Crystal; Symmetry; System; Method; Result
C7H6N2; #4; 0.5 GPa; r²SCAN+D3(BJ); theoretical lowest direct band-gap energy E_dir 3.631 eV
calcium hydride; #225; ε_biax = +1% in the (001) plane, all other strains zero; r²SCAN0; theoretical band gap Eg 2.03 eV
HfTiGe; #129; ε_biax = +3% in the (110) plane, all other strains zero; PBEsol+DMFT; "max. long-lived d moment (PM state) 0.298 Bohr magnetons; largest instantaneous d-shell moment m_inst 1.662 Bohr magnetons; ratio of the quasiparticle effective mass to the band mass 1.240"
LaTiAl2O6; #164; -; PBEsol+SOC; "density of states within about 0.2 eV of the Fermi energy 0.443 states/eV per atom; largest atomic spin magnetic moment 0.870 Bohr magnetons; maximum absolute local orbital moment 0.013 Bohr magnetons"